crystal, system, method, remark, ⟨d⟩ of the stretching bonds [Å]
α-quartz SiO2(10-10) with 7.6 vicinal silanols per nm², "band of the O-H stretch of OH bonded to Si (one mode per cell) at the reacting site after the step O-H* + HfCl4 → O-HfCl3* + HCl, 1.3 nm² cell", rev-vdW-DF2, the product may have lower forms, 0.974